Calculated properties

Compound  Space group  Functional  Result
thallium europium osmium oxide TlEuOs$_2$O$_8$  C2/c  r2SCAN meta-GGA  states at Fermi level with spin-orbit coupling 0.45 per eV per atom
Pd7InBi2As2  C2/m  r2SCAN meta-GGA  states at Fermi level with spin-orbit coupling 0.39 per eV per atom
thallium manganese selenide Tl$_3$Mn$_2$Se$_4$  C2/c  r2SCAN+rVV10  states at Fermi level with spin-orbit coupling 0.25 per eV per atom
intermetallic TiCoPt  Cmcm  r2SCAN meta-GGA  states at Fermi level with spin-orbit coupling 0.54 per eV per atom; cohesive energy with spin-orbit coupling 5.41 eV/atom